Computed values

According to an optimally tuned hybrid (PBE-based, with a spin-orbit correction), InSr₂SbO₆ in P2₁/c has a theoretical excess of the least direct gap over the band gap, by the optimally tuned hybrid of 0.05 eV.